formula; system; functional; mixing enthalpy ΔH_mix with respect to SnGeSe₂ and SnPbSe₂ in the same 2D structure [meV atom⁻¹]
Sn4PbGe3Se8; sheet; DFT (PBE); -1.154